r2SCAN+rVV10 predicts that a substrate-free HfO2 film with a thickness of 6 cation layers, cut parallel to the (001) plane of the polar Pca21 crystal (polar axis c, with 3 H2O taken up on each face per 26 Å² cell, faces named by its polarization as cut) (remark: not checked against measurements; the film left that phase as it relaxed, and what it became depends on the search; some molecules are loosely bound and turn easily; sensitive to the arrangement of H) has a vacuum level (VL) offset of the +P face with respect to the −P face of 0.88 eV.